DFT results

Crystal  Case  Theory  Remark  Result
fully OH-capped 4H-SiC(0001) surface, one OH per topmost Si  ordered monolayer of the silanetriol C6H3F5O3Si (O-H* + R-Si(OH)3 → O-Si(OH)2R* + H2O, R = pentafluorophenyl), 3.49 molecules per nm², 2 per cell  BEEF-vdW on rev-vdW-DF2 geometries  this kind of calculation missed its lab check; on the hexagonally stacked one of this polytype's two terraces; such changes were mostly too negative; the silanes aren't cross-linked; the uncoated slab has two close forms, which differ in work function  change in work function on coating (the step in the vacuum level, with no band bending) 1.30 eV
the gas-phase silylation NbCp(CO)4 + SiH4 → Nb(SiH3)(CO)4 + CpH  -  PBE0-D3(BJ)//ωB97X-D3(BJ)  not checked against measurements; an atom bridges the metal and another atom in the product  reaction enthalpy at 298 K 246.4 kJ/mol
reaction Al(C2H5)3* → Al(C2H5)2* + C2H5* on Al-terminated θ-CuAl2(001) precovered with 2.2 Me-amd per nm²  1.83 nm² cell, Me-amd: N,N'-dimethylacetamidinate  r2SCAN+rVV10//rev-vdW-DF2  the same calculation in rev-vdW-DF2 missed its lab check on clean surfaces' barriers; the layer has a lower arrangement that the search missed; the barrier may be too high, as the path starts above the reactants' lowest state; the saddle has no imaginary mode on a rigid slab; the layer rearranges into a higher form than its reference, and a lower one may exist  energy of the transition state relative to the gas-phase reactant -0.92 eV
bare MgO(100)  ordered monolayer of the sulfonic acid C18H38O3S (R-SO3H → RSO3* + H*, R = octadecyl, H* on a surface anion), 3.25 molecules per nm², 2 per cell  BEEF-vdW on rev-vdW-DF2 geometries  not checked against measurements  reaction energy per molecule (from the uncoated surface and the gas, negative if favourable) -2.96 eV